Calculations on a Nb atom (in Cl3Nb; bonded to 3 Cl, and to 4 Si and 3 Co of the surface) of reacted NbCl5 (split into Cl3Nb (on Co and Si) and 2 × Cl (on Si)) on clean CoSi2(111) surface with Si–Co–Si trilayer termination (at a coverage of 0.91/nm²) with r2SCAN ΔSCF on r2SCAN+rVV10 geometries (remark: not checked against measurements; other products may be lower; less sure for a transition metal in a compound) yield a core-level Nb 3d5/2 binding-energy shift (relative to Nb bonded to 5 Cl in gaseous NbCl5, after adding the adsorbate-free surface's work function) of -5.58 eV, an initial-state part of the Nb 3d5/2 shift (relative to Nb bonded to 5 Cl in gaseous NbCl5, after adding the adsorbate-free surface's work function) of -2.35 eV and a final-state (screening) part of the Nb 3d5/2 shift (relative to Nb bonded to 5 Cl in gaseous NbCl5, after adding the adsorbate-free surface's work function) of -3.23 eV.